RPBE + transition-state theory with r²SCAN vibrations run on TiSi in Pnma, V(Ti) defect (remark: the same calculation in r2SCAN missed its lab check on diffusion in compounds) finished: log10 of the defect's own diffusion coefficient in cm²/s at 300 °C (along a) = -29.2
rev-vdW-DF2 run on atomic H adsorbed on Ru(0001) precovered with 1.3 C6H6 per nm², 1.59 nm² cell (remark: this method missed its lab check on clean surfaces; the clean surface's cell may differ in width) finished: change in adsorption energy from the clean surface (positive if weaker) = -0.01 eV
r²SCAN+rVV10 run on (101)-oriented alpha-cristobalite SiO2 with 4.9 Q3 Si-OH surface sites per nm², band of the bend of OH bonded to Si (mixed with the motion of the slab's own bonds; Si-O stretch of OH bonded to Si; the 3rd highest in wavenumber of 3 such; one mode per cell) at the reacting site after the step Mo(CO)6 → Mo(CO)5* + CO, 1.6 nm² cell (remark: such values missed their lab check in r2SCAN+rVV10; the product may have lower forms; less sure, as it couples to atoms that were held) finished: harmonic wavenumber = 825 cm-1, harmonic wavenumber with D in place of H = 733 cm-1
DD-PBE0 on HSE06 geometries run on InGaZnO4 in P2/m, N(O)-N(O) complex, Ga and Zn ordered in rows, charge +3, spin 1/2, on the O site with 2 Ga and 2 Zn at a mean 1.99 Å and the O site with 1 Ga and 3 In at a mean 2.15 Å, about Cs symmetry, nucleus: In with 6 O at 2.10 to 2.40 Å and 1 N at 2.35 Å, 2.35 Å from the atom with the most spin (remark: the isotropic part lacks core polarization) finished: isotropic ¹¹⁵In hyperfine coupling a = 112 MHz, axial ¹¹⁵In hyperfine coupling b (A∥ = a + 2b) = 18.9 MHz